Simulation summary

Ag2IrCuAl2 (F222) | HSE06 | ΔH_f -0.21 eV/atom